First-principles data

DFT (r2SCAN) gives cubic Mg3MnRh4 in Im-3m, cubic a mean atomic volume of 14 Å³/atom.

DFT (r2SCAN) predicts that orthorhombic Mg3Ag2Ga9(010) in Immm, orthorhombic (remark: perhaps lowered by a distortion) has an E_surf of 0.7 J/m².

DFT (r2SCAN) gives hexagonal RbYTe2 in P63/mmc, hexagonal a ρ_calc of 4.74 g/cm^3, an energy relative to competing phases of -127 meV atom⁻¹ and a cohesive energy of 4.01 eV per atom.

DFT (r2SCAN) gives tetragonal BiSc2O2 in I4/mmm, tetragonal a ρ_calc of 6.42 g/cm^3, an energy relative to competing phases of 22 meV atom⁻¹, a cohesive energy of 5.98 eV per atom and a total DOS at the Fermi energy of 0.11 per eV per atom.